Crystal, Symmetry, Case, Functional, Remark, Result
bare Ru(0001), -, "reaction Ru(PhEt)(Et-chd) → Ru(PhEt)* + Et-chd* (Ru(PhEt)(Et-chd) = (1-ethyl-1,4-cyclohexadiene)(ethylbenzene)ruthenium) at a full inhibitor layer of aniline (bound by aniline → C6H6N* + ½ H2; 1.9 per nm²), 1.57 nm² cell, gas at 10 Pa", transition-state theory on r²SCAN+rVV10, "not checked against measurements; a spectator ligand has slipped on or left its metal; an unconfirmed saddle; the inhibitors move aside, over an unknown barrier; the product can fall back, so it assumes a further step that takes 1 s; with estimated vibrations", "log10 of the net rate per site in s⁻¹, ignoring competing reactions (150 °C) -14.4; log10 of the net rate per site in s⁻¹, ignoring competing reactions (250 °C) -13.3; log10 of the net rate per site in s⁻¹, ignoring competing reactions (350 °C) -13.5"
the Σ15 (5-12)[11-2] symmetric tilt grain boundary in bcc Fe, -, -, DFT-r2SCAN, r2SCAN probably overstates its magnetism, "radius of the largest interstitial hole, to the nearest nucleus 1.88 Å"
monoclinic hafnium oxide, -, "substitutional Be impurity at the Hf site (Be_Hf), charge -2, atom: O with 1 Be at 1.53 Å and 2 Hf at 2.05 to 2.11 Å, 1.5 Å from the defect", r²SCAN ΔSCF, such values missed their lab check, core-level O 1s binding-energy shift (relative to the same site in the perfect crystal) -0.25 eV; core-level O 1s binding-energy shift (relative to the mean over O's sites in the perfect crystal) -0.50 eV; initial-state part of the O 1s shift (relative to the same site in the perfect crystal) -0.57 eV; final-state (screening) part of the O 1s shift (relative to the same site in the perfect crystal) 0.32 eV
O⁺ elimination from NbOF3⁺ in vacuum to yield NbF3, -, -, ωB97M-V//ωB97X-D3(BJ), not checked against measurements; a ground state's spin is unsure, dissociation energy at 0 K 9.25 eV
gas-phase dissociative electron attachment e⁻ + GeMe3(OCH2CF3) → GeMe3⁻ + OCH2CF3, -, -, PBE0-D3(BJ)//ωB97X-D3(BJ), not checked against measurements, thermochemical threshold energy at 0 K 2.87 eV
amorphous In-Zn oxide (In:Zn = 2:1), -, -, HISS, a learned potential made the glass; larger cells give narrower gaps, computed gap with tail states 2.78 eV
CCHCHCCHCO on Rh(211), -, -, r²SCAN+rVV10//rev-vdW-DF2, the same calculation in rev-vdW-DF2 missed its lab check; the slab's lower magnetic state isn't used, "formation energy (against CH4(g), H2O(g) and H2(g)) 6.34 eV"
gas-phase reaction SiCl3OH → SiCl2OH + Cl, -, -, a collision-limit estimate on ωB97M(2)//PBE0-D3(BJ) with Lindemann falloff, not checked against measurements, "log10 of an upper bound on the rate constant in s⁻¹ (300 °C, in 100 Pa of N2) -25.3"
platinum, "Fm-3m, No. 225", [110] tensile deformation with full transverse and shear relaxation, DFT-r2SCAN, "a lower, probably false magnetic state was set aside", volume change (at 5% tensile strain) 0.5 %
a 2-atom Au cluster on α-cristobalite SiO2(101) with 4.9 F per nm², -, unreacted with the surface, rev-vdW-DF2, the same calculation in r2SCAN+rVV10 missed its lab check, energy of the heaped or upright form less the flat-lying form -0.08 eV
HO2⁻-induced Ga–N scission in Ga(OH)2(H2O)-NHGa(OH)2(H2O) (a cluster mimicking GaN) in aqueous medium via a pathway that preserves the reagent's O–O bond, -, "3 additional explicit waters, etchant concentration 1 mol/L, via initial coordination of the entering group to the metal", r²SCAN-D4/SMD//B3LYP-D4, "this method missed its lab check; the change with temperature is unreliable; the metal has fewer neighbors than in many solids, so may react far more easily than its film; the metal may hold too few waters; ωB97M-V's barriers on metals are below measured ones; forms with a further bridge, which can be much lower, were left out", "log10 of the Eyring rate per bond in s⁻¹ (80 °C, 1 mol/L of etchant) 3.0"
rhodium aluminide, "Pm-3m, No. 221", "randomly distributed C interstitials, c = 11.8/100 per lattice site", DFT-PBEsol, "a cell changed shape, which a film might not allow; not fully relaxed", typical distance from C to the nearest C 3.02 Å; typical distance from C to the nearest Al 1.95 Å; typical distance from C to the nearest Rh 2.05 Å; typical distance from Al to the nearest Al 2.84 Å; typical distance from Al to the nearest Rh 2.51 Å; typical distance from Rh to the nearest Rh 2.86 Å
Σ5 (310)[001] symmetric tilt grain boundary of Cu3Au-type Al3Sc with substitutional Sc on Al sites, -, number of solute atoms per unit GB area = 1.89 nm⁻², PBEsol + Landauer transport, the same calculation in r2SCAN missed its lab check on pure metals' clean boundaries; may not be converged, specific resistance added to the clean boundary's 0.17 fΩ m²; specific resistance 1.93 fΩ m²; mean electron reflection probability 52.9 %; Landauer conductance per area 0.2738 ×10¹⁵ S/m²
antiperovskite Sc3TlC, -, crystal structure from r2SCAN, DFT-PBEsol, "its Fermi surface is small, so slight doping could change this greatly", ballistic conductance per area (across the (001) plane) 0.0217 ×10¹⁵ S/m²; ballistic conductance per area (across the (110) plane) 0.0194 ×10¹⁵ S/m²; ballistic conductance per area (across the (111) plane) 0.0199 ×10¹⁵ S/m²
Si(111) with one F on each top Si atom, -, "etch step (*Si)SiF3 + F2(g) → *SiF + SiF4(g) (F2 breaking the last Si-Si back bond; once the site has reacted with 2 F2), 1.15 nm² slab cell", rev-vdW-DF2//r²SCAN+rVV10, not checked against measurements; an adsorbed atom starts beneath the surface, "adsorption energy before reaction (negative if bound) -0.06 eV; reaction energy (from the separated reactants to the separated products, at the best site found) -7.93 eV"
surface-bound Ru(PF3)4 on aluminum-terminated RuAl(100), -, -, rev-vdW-DF2, "this method missed its lab check; some starts fell apart, so it may be short-lived", "formation energy (against Ru(s), HF(g), PH3(g) and H2(g)) -9.58 eV"
gas-phase dissociation ZnEt2(OH2) → ZnEt2 + H2O, -, -, r²SCAN-D4//ωB97X-D3(BJ), not checked against measurements, bond dissociation energy at 0 K 0.24 eV
NiSi, Pnma, "dissolved Ga, rich limits set by the pure elements or spontaneous vacancies, ignoring other compounds", RPBE on r²SCAN geometries, the same calculation in r2SCAN missed its lab check; this route is in doubt, "equilibrium activation energy of diffusion by Si vacancies, from its most stable site (Ni-rich) 1.97 eV; equilibrium activation energy of diffusion by Si vacancies, from its most stable site (Si-rich) 2.90 eV"
gaseous CoS2, -, name: cobalt disulfide, ωB97M-V//ωB97X-D3(BJ), a ground state's spin is unsure, change in the cation's energy on relaxing from the neutral's geometry (the cation is rearranged) -2.38 eV; change in the anion's energy on relaxing from the neutral's geometry -0.11 eV
gaseous [AgMe]2, -, -, PBE0-D3(BJ), -, shortest Ag-C distance (centre to ligand) 2.085 Å; longest Ag-C distance (centre to ligand) 2.428 Å; intrinsic atomic orbital charge on the central Ag 0.46 e; Bader charge on the central Ag 0.34 e; distance between the two central atoms 2.666 Å
amorphous InGaZnO4 of low density (5.53 g/cm³), -, "O atom (neighbours Zn at 1.88 Å (which has 3 O), Ga at 1.89 Å (4 O), Zn at 2.07 Å (4 O), Zn at 2.09 Å (4 O); 2.21 Å from the defect) at an O vacancy (charge +2; the missing O was bonded to 2 Ga and 3 Zn; nearest metals Zn at 2.1 Å, Ga at 2.2 Å, Zn at 2.4 Å, Zn at 2.4 Å and Ga at 2.8 Å), 1 eV broadening, energy scale calibrated to ZnO's measured peak", LAK with a full core hole on r²SCAN geometries, such values missed their lab check; a learned potential made the glass; includes a lasting rearrangement of the glass, onset of the O K-edge absorption (where the cross-section reaches 0.25 Mb) 532.66 eV; centroid of the O K-edge absorption (over 528 to 548 eV) 538.54 eV; peak energy of the O K-edge absorption (1st of 2 peaks) 534.8 eV; peak energy of the O K-edge absorption (2nd of 2 peaks) 541.8 eV
gaseous ZnEt, -, name: ethylzinc, ωB97M-V without VV10//ωB97X-D3(BJ), -, dipole moment 0.44 D
"H/Ge(110) surface, H-covered everywhere but the reaction site", -, "reaction SiH4(g) → SiH3* + H* (dissociative adsorption) at two bonded surface atoms (bare Ge and bare Ge), in-plane supercell area 1.36 nm²", transition-state theory on HSE06-D3(BJ)//r²SCAN+rVV10 with a CCSD(T) cluster correction, r2SCAN+rVV10 missed its lab check on barriers, "log10 of the rate of crossing the barrier in s⁻¹ (from the gas at 1 Torr, per free site, 300 °C) -2.6; log10 of the rate of crossing the barrier in s⁻¹ (from the gas at 1 Torr, per free site, 400 °C) -1.8; log10 of the rate of crossing the barrier in s⁻¹ (from the gas at 1 Torr, per free site, 500 °C) -1.2; log10 of the rate constant of crossing the barrier in s⁻¹ (from the adsorbed state, 300 °C) 3.9; log10 of the rate constant of crossing the barrier in s⁻¹ (from the adsorbed state, 400 °C) 5.0; log10 of the rate constant of crossing the barrier in s⁻¹ (from the adsorbed state, 500 °C) 5.9"
TaCoSi, "Pnma, No. 62", "structure optimized with r2SCAN, axes chosen so that c > a > b", r²SCAN+SOC + Boltzmann transport with a constant mean free path, not checked against measurements, "transverse orbital magnetoresistance Δρ/ρ (averaged over three axes, with field times mean free path at 100 T nm) 2.5 %; transverse orbital magnetoresistance Δρ/ρ (averaged over three axes, with field times mean free path at 1000 T nm) 82 %; longitudinal orbital magnetoresistance Δρ/ρ (averaged over three axes, with field times mean free path at 100 T nm) 0.81 %; longitudinal orbital magnetoresistance Δρ/ρ (averaged over three axes, with field times mean free path at 1000 T nm) 16 %"